[r2SCAN] Ag₈In₂Ga [C2/m]: computed band gap = 0.0 eV
[HSE06] C₂₆H₂₄CoN₂O₁₂ [P1̄]: computed band gap = 3.5 eV
[r2SCAN+rVV10] CH₈AsN₃O₄ [P2₁/c]: computed band gap = 4.6 eV
[HSE06] Zn₂Si₂AsP₃ [C2]: computed band gap = 1.9 eV
[HSE06] CaAu₂P₄ [Fddd]: computed band gap = 0.4 eV
[r2SCAN] AgS₂ [P2/c]: computed band gap = 0.0 eV
[HSE06] IrGeAs [P2₁/c]: computed band gap = 0.3 eV
[HSE06] TiTaN [P3m1]: computed band gap = 0.0 eV
[HSE06] La₃AgSiSe₇ [P6₃]: computed band gap = 2.4 eV
[r2SCAN] Y₅Ru₂Ga [I4/mcm]: computed band gap = 0.0 eV
[HSE06] NiF₄ [C2/m]: computed band gap = 5.3 eV
[HSE06] CaSe2O6 [P21/c]: computed band gap = 5.1 eV